First-principles data

Within optB86b-vdW, Ir2Ni3Pd2PtSi4 (space group Pm) (remark: doubtful: it includes the strain energy of another functional's geometry) is found to have an energy of mixing from Pt3Pd2Ni3Si4 and Ir3Pd2Ni3Si4 in the Pm structure of -10.25 meV/atom.